First-principles data

Ba2MgReO6 (Fm-3m) | DFT (r2SCAN) | optical transmission window width above the lowest-energy plasmon: 2.06 eV | bandwidth of hyperbolic dispersion: 0.00 eV | chroma in the L*a*b* color space: 9 | L*: 45 | red–green coordinate a*: 0.00 | CIE b*: -9
SrZrPt (F-43m, #216) | DFT (r2SCAN) | optical transmission window width above the lowest-energy plasmon: 0.00 eV | bandwidth of hyperbolic dispersion: 0.00 eV | chroma in the L*a*b* color space: 16 | L*: 74 | red–green coordinate a*: 12 | CIE b*: 11